Calculated properties

## (0001) surface of β-Si3N4 with OH and NH coverages of 6.0 and 6.0 nm⁻², C atom (bonded to 3 H and Ga; one of 3 alike) of intact adsorbed GaMe3, θ = 0.67 nm⁻²
r2SCAN on r2SCAN+rVV10 geometries results
remark: the surface is metastable, as it has a lower form
Bader charge on C in the ground state: -0.41 e
atoms-in-molecules (AIM) charge on C with the core vacancy present and its charge counted: -1.21 e
adsorbate Bader electron gain in the core-hole state (overstates charge transfer): 0.07
range of initial-state C 1s core-level shifts among like atoms (max − min): 0.44 eV

## OH-terminated amorphous HfO2 (6.7 OH nm⁻²), C atom (in C12H29N3Ta; bonded to 2 H, N and C; one of 4 alike) of the adsorbed product of the step O-H* + Ta(NtBu)(NEt2)3 → O-Ta(NtBu)(NEt2)2* + HNEt2, θ = 0.84 nm⁻²
r2SCAN on r2SCAN+rVV10 geometries results
remark: one small patch, and a learned potential made the glass; the product may have lower forms
Bader charge on C in the ground state: 0.40 e
atoms-in-molecules (AIM) charge on C with the core vacancy present and its charge counted: -0.71 e
adsorbate Bader electron gain in the core-hole state (overstates charge transfer): 0.09
range of initial-state C 1s core-level shifts among like atoms (max − min): 0.66 eV

## TMS-functionalized α-cristobalite SiO2(101) with 2.4 O-TMS and 2.4 OH per nm², C atom (in a molecule with no bond to the surface; bonded to 2 H, C and Zn; one of 2 alike) of intact adsorbed ZnEt2, θ = 0.61 nm⁻²
r2SCAN on r2SCAN+rVV10 geometries results
remark: one of several forms of this termination
Bader charge on C in the ground state: -0.29 e
atoms-in-molecules (AIM) charge on C with the core vacancy present and its charge counted: -1.14 e
adsorbate Bader electron gain in the core-hole state (overstates charge transfer): 0.10
range of initial-state C 1s core-level shifts among like atoms (max − min): 0.12 eV

## 4H-carborundum in P6_3mc, Be incorporated on the C sublattice, 4H polytype, charge +2, on the C site with 4 Si at 1.89 Å, atom: C with 1 Be at 1.84 Å and 4 Si at 1.89 to 1.93 Å, 1.8 Å from the defect
r2SCAN results
ground-state Bader charge of C: -2.89 e
Bader charge difference Δq of C (defective minus pristine crystal): -0.16 e

## hydroxylated anatase TiO2(001) surface (4.7 terminal OH/nm²), C atom (bonded to 3 H and Si; one of 2 alike) of intact adsorbed SiMe2(NMe2)2, θ = 0.78 nm⁻²
r2SCAN on r2SCAN+rVV10 geometries results
remark: the real surface's full reconstruction is left out; at best metastable, as a reacted form is lower
Bader charge on C in the ground state: -0.74 e
atoms-in-molecules (AIM) charge on C with the core vacancy present and its charge counted: -1.44 e
adsorbate Bader electron gain in the core-hole state (overstates charge transfer): 0.09
range of initial-state C 1s core-level shifts among like atoms (max − min): 0.21 eV